| Formula | System | Theory | Remark | Stable charge across the gap of bixbyite In2O3 [e] |
|---|---|---|---|---|
| O vacancy near the amorphous-Al2O3/bixbyite-In2O3(001) interface | 4.0 Å from interface 1 in a-Al2O3, coordinated by 3 Al | TASK | one site in one model; shallow levels aren't counted; includes a wider rearrangement of the stack; a lower structure may be missing | 2 |